| crystal | system | theory | remark | result |
|---|---|---|---|---|
| the aqueous cleavage of the Ta-O bond of TaO(OH)2-OTaO(OH)2 (a cluster model of Ta2O5) by HO2⁻ (keeping its O-O bond) | 3 further explicit waters, etchant at 1 mol/L, a path on which the metal first binds the new group | LC-ωPBE-D3(BJ)/SMD//B3LYP-D4 | this method missed its lab check; no saddle was found, so a constrained structure stands in for it; in ωB97M-V/SMD it lies below a neighboring minimum, so is no barrier from that side; includes the metal's uptake of water; the metal may hold too few waters; forms with a further bridge, which can be much lower, were left out | Gibbs energy of the fourth transition state relative to the separated reactants (Ta-O breaks, 25 °C) -89.0 kJ/mol |
| freestanding (100) film of orthorhombic TiO2 (brookite, space group Pbca) with a thickness of 2 cation layers | indices defined for lattice constants 9.2, 5.4, 5.1 Å, nothing adsorbed | one-shot HSE06 on r²SCAN+rVV10 orbitals and geometries | not checked against measurements; the film left that phase as it relaxed, and what it became depends on the search | excess energy per surface area (mean of both faces, relative to the crystal) 0.643 J/m² |